compound & space group & case & method & remark & result \\
\hline
GeSi$_{2}$ & P6$_{3}$/mmc & $\mathrm{Sb_{Ge}}$, 1/12 substitution & rSCAN & doubtful: it includes the strain energy of another functional's geometry & substitution energy E$_{sub}$ 1.12 eV \\
MgLu$_{2}$TiO$_{6}$ (11-20) surface & R-3 & 8.1 Å thin film & HSE06 & - & surface energy 1.11 J m⁻² \\
tetragonal PrRu2Ge2 & I4/mmm, no. 139 & neutral ruthenium vacancy, 25-atom supercell & PBEsol & - & DOS within ~0.4 eV of E$_{F}$ 1.580 states/eV per atom; spin polarization P close to the Fermi level 63.02 %; net spin magnetic moment per cell 10.44 μB; maximum site-projected spin moment 2.044 μB \\
RbBrF$_{6}$ (11-20) surface & R-3m & 3.9 Å thin film & HSE06 & - & ionization potential (IP) 8.87 eV \\
Sc$_{3}$HfC$_{2}$S$_{2}$ (11-20) surface & P3m1 & 5.1 Å thin film & r2SCAN & - & E$_{vac}$ − E$_{F}$ 3.16 eV \\
Cs$_{2}$RuO$_{2}$Cl$_{4}$ (101) surface & I4/mmm & 11.6 Å thin film & r²SCAN+rVV10 & - & surface energy 0.14 J m⁻² \\
CoBiAsO$_{5}$ & P-1 & $\mathrm{Va_{O}}^{×}$ (site 1 of 5), 32-atom supercell & HSE06 & - & calculated largest spacing between adjacent energy levels near the Fermi level 3.485 eV; calculated energy gap between occupied and unoccupied states 3.485 eV; net spin magnetic moment per cell 12 μB; maximum site-projected spin moment 2.694 μB \\
Y$_{4}$CSeS$_{2}$ & P2/m & $\mathrm{I_{S}}$ (site 2 of 2), 1/8 substitution & r2SCAN & - & cell parameter a 6.755 Å; cell length b 3.852 Å; cell parameter along the c axis 6.928 Å; ⟨d⟩ from the doped site to its 6 NNs 3.150 Å; ΔV/V (per-atom volumes) 2.264 % \\